First-principles data

Formula; Symmetry; System; Method; Remark; Result
sinoite (Si2N2O); -; K_i migration, path: the lowest for long-range travel along one line, charge +1; GGA-PBEsol; not checked against measurements; "lowest principal value of the saddle's elastic dipole less the ground state's orientation average (positive if it expands the crystal) -4.7 eV; middle principal value of the saddle's elastic dipole less the ground state's orientation average (positive if it expands the crystal) -0.7 eV; highest principal value of the saddle's elastic dipole less the ground state's orientation average (positive if it expands the crystal) 7.7 eV"
Al(CH3)2Cl adsorbed on Al/Ni-terminated NiAl(110) precovered with 7.5 Cl per nm²; -; 0.94 nm² cell; r2SCAN+rVV10//rev-vdW-DF2; "the same calculation in rev-vdW-DF2 missed its lab check on clean surfaces; the layer rearranges into a higher form than its reference, and a lower one may exist; an adsorbed state may be short-lived"; "adsorption energy (negative if bound) -0.36 eV; change in adsorption energy from the clean surface (positive if weaker) 0.92 eV"
Ti3SiC2; P63/mmc; O trapped at a vacancy of Ti, the lowest of the inequivalent Ti sites, O next to 3 Ti, one Si atom moved from its own site to a site of Ti, including the vacancy's formation, O taken from O2 gas, removed Ti referred to the pure element; r²SCAN; not checked against measurements; "solution energy (without zero-point energy) 0.80 eV; solution energy (with zero-point energy) 0.83 eV"
hexagonal TaN; P-62m, #189; ε-phase structure, in tension along [0001], other stresses relaxed; r²SCAN; past the first instability in r2SCAN; "transverse strain (along [2-1-10], at 20% tensile strain) -3.4 %; transverse strain (along [2-1-10], at 22.5% tensile strain) -3.6 %; transverse strain (along [2-1-10], at 25% tensile strain) -3.8 %; transverse strain (along [2-1-10], at 27.5% tensile strain) -3.9 %; transverse strain (along [2-1-10], at 30% tensile strain) -4.1 %; transverse strain (along [2-1-10], at 32.5% tensile strain) -4.2 %"
Pca2_1 Hf0.5Zr0.5O2 (001) slab in vacuum (8 cation layers); -; polar axis c, Hf and Zr in alternate planes, with 2 H2O taken up on each face and 1 × (H⁺ taken off on the positive face and H⁺ added on the negative face) per 26 Å² cell; LDA on r2SCAN+rVV10 geometries; "not checked against measurements; rough, as the bare film leaves this phase"; energy change from the bare film (per cell, taking up H2O, negative if favorable) -7.710 eV
P21/c HfO2 with 18.8% of the cations replaced by Eu, charge-balanced by O vacancies at 4.69% site concentration; -; stress-free, one quasi-random Hf26Eu6O61 cell; r²SCAN; not checked against measurements; mean optical permittivity 4.41
reaction intermediate for Ge–Si bond cleavage by OH⁻ in the SiGe cluster model GeH2(SiH3)-SiH3 in aqueous solution; -; "6 further explicit waters, etchant at 1 mol/L, direct path with no adduct; at this point: with the bond broken and a new group on the center"; B3LYP-D4/C-PCM; -; "Ge-Si distance (bond to the leaving group) 4.178 Å; Ge-O distance (new bond) 1.838 Å; angle between the new bond and the bond to the leaving group 51 degrees"
amorphous Al2O3 with a surface OH concentration of 7.2 per nm²; -; reaction O-H* + AlMe3 → O-AlMe2* + CH4 (first ligand exchange), 1.11 nm² cell; HSE06-D3(BJ)//r2SCAN+rVV10; "r2SCAN+rVV10 missed its lab check on barriers; one patch of a glass that a learned potential made"; "activation barrier (from the adsorbed state) 0.42 eV; transition-state energy (relative to the separated reactants) -1.45 eV; reverse barrier (from the adsorbed products) 2.12 eV"
diamond-cubic Ge; -; nitrogen–vacancy defect pair (N_Ge–V_Ge), at the measured lattice, charge -2, spin 1/2, about Cs symmetry, nucleus: Ge with 4 Ge at 2.46 to 2.53 Å, 2.53 Å from the atom with the most spin, mean of 2 alike; DD-PBE0 on HSE06 geometries; "probably depends on the cell's size; sensitive to the k-mesh; the isotropic part lacks core polarization"; "isotropic ⁷³Ge hyperfine coupling a -25.0 MHz; axial ⁷³Ge hyperfine coupling b (A∥ = a + 2b) -3.14 MHz"
Si(100)-(2×1) with one NH2 and one H coadsorbed on each dimer in a non-alternating arrangement along the row; -; "C atom (in C5H2F6O2; bonded to O and 2 C, and to Si of the surface) of reacted hexafluoroacetylacetone (enol) (inserted into a surface Si-Si bond), coverage 0.85 per nm²"; r2SCAN ΔSCF on r2SCAN+rVV10 geometries; "not checked against measurements; other products may be lower"; "core-level C 1s binding-energy shift (relative to C bonded to O and 2 C in gaseous Hhfac, 1.23, 1.43 and 1.54 Å from its heavy neighbours) -3.42 eV; initial-state part of the C 1s shift (relative to C bonded to O and 2 C in gaseous Hhfac, 1.23, 1.43 and 1.54 Å from its heavy neighbours) -1.28 eV; final-state (screening) part of the C 1s shift (relative to C bonded to O and 2 C in gaseous Hhfac, 1.23, 1.43 and 1.54 Å from its heavy neighbours) -2.14 eV"
Si0.5Ge0.5(100) with each dimer bearing OH at its Si end and H at its Ge end, on alternating sides from dimer to dimer along the row; -; band of the bend of GeH bonded to three Si (2 modes per cell) at the reacting site before the step O-H* + MoO2Cl2 → O-MoO2Cl* + HCl, 1.2 nm² cell; r2SCAN+rVV10; one random arrangement of the alloy; "harmonic wavenumber (intensity-weighted mean) 563 cm-1; harmonic wavenumber with D in place of H 403 cm-1"
amorphous SiO2 sandwiched between Ru(0001) electrodes with 1.1 additional O atoms/nm²; -; "O atom (bonded to 1 Si at 1.61 Å and 1 Ru at 2.04 Å with an angle of 146°; 2.1 Å from the defect's centre; 2.0 Å into the amorphous SiO2 from the electrode's outer plane) at an O vacancy (3.8 Å into the amorphous SiO2 from the electrode's outer plane) in a stack"; r²SCAN; one small model of the interface; "Bader charge of O (ground state) -1.44 e; gain of electrons on the atom with a core hole (in the bands within about 1 eV of the Fermi level) -0.03"
bare Cu(100); -; "Si atom (in SiH2; bonded to 2 H, and to 4 Cu of the surface) of reacted SiH2I2 (split into SiH2 (on Cu) and 2 × I (on Cu)), coverage 0.99 per nm²"; RPBE ΔSCF on r2SCAN+rVV10 geometries; "not checked against measurements; other products may be lower"; core-level Si 2p3/2 binding-energy shift (relative to Si bonded to 2 H and 2 I in gaseous SiH2I2, after adding the adsorbate-free surface's work function) -4.32 eV
C vacancy (V_C) near the SiO2/4H-SiC(1-100) interface; -; 2.0 Å into the 4H-SiC from interface 1, at a site bonded to 4 Si; HSE; "one site in one model; the defect moves or rebonds away from this site; this method missed its lab check; includes rebonding"; "vertical level above valence band of 4H-SiC (charge +1 to 0) 2.94 eV; relaxation energy after the vertical transition (charge +1 to 0) 0.95 eV; vertical level above valence band of 4H-SiC (charge 0 to +1) 0.58 eV; relaxation energy after the vertical transition (charge 0 to +1) 1.41 eV; mass-weighted displacement ΔQ between the charge states (+1/0) 15.2 amu^½ Å"
a-InZnO (In:Zn = 1:3); -; "O atom (bonded to 2 In and 2 Zn; 3.69 Å from the defect) at interstitial H (charge +1; as a hydroxyl; nearest metals Zn at 2.4 Å, Zn at 2.5 Å, In at 2.6 Å, In at 2.7 Å and In at 2.7 Å)"; r²SCAN; "such values missed their lab check; a learned potential made the glass"; "quadrupole coupling C_Q of ¹⁷O 2.89 MHz; field-gradient asymmetry η 0.80"
2H-MoSe2; P63/mmc; interstitial Co; r2SCAN+rVV10; -; "Bader charge of the Co atom (defect charge +1) 0.55 e; Bader charge of the Co atom (defect charge 0) 0.36 e; Bader charge of the Co atom (defect charge -1) 0.23 e"
Ir(CH2CHCH2)(CO)3 adsorbed on the Ir(111) surface precovered with 3.1 × 10^14 CH2CHCH2/cm²; -; 1.61 nm² cell; rev-vdW-DF2; "this method missed its lab check on clean surfaces; a bond is so stretched that an adsorbate may be little more than its pieces; a ligand is bound by another atom than usual"; adsorption energy (negative if bound) -3.06 eV
monoclinic YAl3N4; Cm, #8; rhodium replacing yttrium (Rh_Y), an ordered alloy; HSE; -; emission width at 300 K (electron capture at charge +1) 0.54 eV
the aqueous conversion of [WO(C6H4O2)2(OH)]⁻ (distorted octahedral, singlet, ligand bound by 4 phenolic O) to [WO2(C6H4O2)(C6H6O2)(OH)]⁻ (octahedral, singlet, ligand bound by 2 phenolic O and 1 phenolic OH, protonated at coordinated phenolic O and phenolic O); -; "balanced by liquid water; ligand, in any protonation state: catecholate"; PBE0-D3(BJ)/SMD//B3LYP-D4 with no outer waters; not checked against measurements; standard Gibbs energy change at 25 °C 24.8 kJ/mol
a shorted capacitor of polar (Pca21) Hf0.5Zr0.5O2 (001) between Si-ended CoSi2(001) electrodes; -; 8 cation planes thick, ordered alloy, fluorite-type CoSi2 strained to fit the film, abrupt single-domain model, polarization counted from cubic fluorite, with 1/2 O added for each outermost cation at its top interface, polarized toward the top interface; HSE06 band edges on the r2SCAN+rVV10 line-up; "this method missed its lab check; the electrode is strained by up to 5.1%"; "electron barrier (interface that the polarization points away from) 1.89 eV; electron barrier (interface that the polarization points toward) 1.46 eV; hole barrier (interface that the polarization points away from) 3.86 eV; hole barrier (interface that the polarization points toward) 4.28 eV"
a-InZnO (In:Zn = 5:1); -; "O atom (bonded to 2 In and 2 Zn; to 3 In and 1 Zn without the defect; 3.54 Å from the defect) at interstitial H (charge -1; as a hydroxyl; nearest metals In at 2.5 Å, In at 2.6 Å, In at 2.6 Å, In at 2.8 Å and In at 2.9 Å)"; r²SCAN; "not checked against measurements; a learned potential made the glass; it may ionize in a larger cell; metals trap two of the electrons, and in HSE06 such forms are almost never as stable as charge +1; without the cell's charged background, about 0.2 eV higher per unit of positive charge; with the core hole its sign may differ"; "initial-state O 1s binding-energy shift (relative to its element's mean in the defect-free film) -0.29 eV; initial-state O 1s binding-energy shift (relative to the same atom without the defect) -0.11 eV"
cubic RuTi; Pm-3m, #221; silicon diffusion via vacancies, on Ti's site, paired with a vacancy of Ti; RPBE on r2SCAN geometries; "the same calculation in r2SCAN missed its lab check; an upper bound"; activation energy of diffusion at a fixed vacancy concentration 2.53 eV
amorphous In-Ga oxide (In:Ga = 1:1); -; O atom (bonded to 4 Ga at 1.85 to 2.25 Å), defect-free, quenched sample 5; HSE06 on r2SCAN geometries; "such values missed their lab check; a learned potential made the glass"; quadrupole coupling C_Q of ¹⁷O 3.82 MHz
substitutional Mn_Si at the coincidence-site interface of C54-structure TiSi2(001) with wurtzite-structure AlN(000-1) terminated by N; -; one solute atom per 0.79 nm², matched at 4:9 surface cells, rotated by 0.1°, AlN strained by 2.5% and 1.9%, with a the shortest axis and c the longest; GGA-PBEsol; "not checked against measurements; an idealized interface, with no sites tried inside the AlN"; segregation energy from a substitutional site in bulk TiSi2 (negative if bound) (most stable site) -1.66 eV